Simulation summary

With DFT-PBEsol, we obtain for MoSiC2 (space group R3m) a formation energy of 0.19 eV per atom.
With DFT-PBEsol, we obtain for CoNi2In3 (space group P4/mmm) a formation energy of -0.06 eV per atom.
Calculations on trigonal Al2Fe9Ge (space group P-3m1) with DFT-r2SCAN yield a formation energy of -0.14 eV per atom.
Calculations on YTaGe (space group I4/mmm) with DFT-PBEsol yield a formation energy of -0.63 eV per atom.
With rev-vdW-DF2, we obtain for rhombohedral Bi2Sb2Se3Te3 (space group R-3m) (ordered R-3m structure with 20% unlike-atom pairs) a formation energy of -0.25 eV per atom.
Calculations on Sn2Pb9Si5 (space group R3m) with DFT-PBEsol yield a formation energy of 0.32 eV per atom.
Calculations on CuLi8 (space group I4/mmm) with BEEF-vdW yield a formation energy of -0.01 eV per atom.
With DFT (LDA), we obtain for CrAu2 (space group I4/mmm) a formation energy of 0.20 eV per atom.
Calculations on trigonal Al2NbW3N2 (space group P3m1) with rSCAN (remark: doubtful: it includes the strain energy of another functional's geometry) yield a formation energy of -0.25 eV per atom.
With MACE-MPA-0 (machine-learned potential), we obtain for Co2Pd3Ni (space group C2/m) a formation energy of 0.06 eV per atom.
Calculations on trigonal Co4ZrHf (space group P-3m1) with DFT-HSE06 (remark: doubtful: the cell isn't fully relaxed) yield a formation energy of -0.20 eV per atom.
With DFT-PBEsol, we obtain for CoPtAg2Al4 (space group P4mm) a formation energy of -0.42 eV per atom.
With r2SCAN+D3(BJ)-ATM, we obtain for C10H10Br4N2Zn (space group P21/c) a formation energy of -0.31 eV per atom.
Calculations on tetragonal Al6NiIrAg4 (space group P4mm) with MS-B86bl (remark: doubtful: it includes the strain energy of another functional's geometry) yield a formation energy of -0.33 eV per atom.
With WC, we obtain for orthorhombic HfAg2Rb2Se4 (space group C222) (remark: doubtful: it includes the strain energy of another functional's geometry) a formation energy of -0.95 eV per atom.
Calculations on orthorhombic CuFeGe (space group Cmcm) with DFT-r2SCAN yield a formation energy of 0.13 eV per atom.
Calculations on tetragonal Sn2CdLu (space group P4/nmm) with PET-OMAD-S (machine-learned potential) yield a formation energy of -0.44 eV per atom.
With MS0, we obtain for trigonal RhBaSbO6 (space group P-31c) (remark: doubtful: it includes the strain energy of another functional's geometry) a formation energy of -1.71 eV per atom.
With DFT (LDA), we obtain for rhombohedral CdIn2CaCl6 (space group R3) a formation energy of -1.57 eV per atom.
Calculations on Na5Co2S4Br (space group I4mm) with DFT-PBEsol yield a formation energy of -0.88 eV per atom.
With PET-OMat-S (machine-learned potential), we obtain for tetragonal Pt4TaBa2Si3 (space group P-4m2) a formation energy of -0.66 eV per atom.
Calculations on Sn4Ta4TeSe3 (space group I4mm) with HSE06+D3(BJ) yield a formation energy of -0.09 eV per atom.
Calculations on RuPd3Pt2Si3 (space group Amm2) with rVV10 (remark: doubtful: it includes the strain energy of another functional's geometry) yield a formation energy of -0.50 eV per atom.
Calculations on Sc2In2AlN5 (space group R-3m) (R-3m order with 25% unlike pairs) with MACE-MPA-0 (machine-learned potential) yield a formation energy of -0.86 eV per atom.
With DFT-r2SCAN, we obtain for orthorhombic InAu2Mn (space group Pmmm) a formation energy of -0.24 eV per atom.
With SevenNet-l3i5 (machine-learned potential), we obtain for monoclinic InBi (indium bismuthide) (space group P2/m) (ordered P2/m structure with 42% unlike-atom pairs) (remark: doubtful: it relaxed to a cell whose proportions differ from the given one's by over 8%) a formation energy of 0.04 eV per atom.
Calculations on GeSiC2 (space group Pmm2) with DFT-PBEsol yield a formation energy of 0.62 eV per atom.
Calculations on trigonal Ni2IrV2Si4 (space group P3m1) with DFT-PBEsol yield a formation energy of -0.27 eV per atom.
Calculations on tetragonal In5LiLa (space group P4/mmm) with DFT-r2SCAN yield a formation energy of -0.41 eV per atom.
With DFT-PBEsol, we obtain for tetragonal Gd2NBi (space group P4/nmm) a formation energy of -1.35 eV per atom.
With OFR2, we obtain for InAl3N3Sb (space group Cm) (remark: doubtful: it includes the strain energy of another functional's geometry) a formation energy of -0.71 eV per atom.
Calculations on Hf2CN (space group C2/m) with DFT (LDA) (remark: doubtful: it includes the strain energy of another functional's geometry) yield a formation energy of -1.80 eV per atom.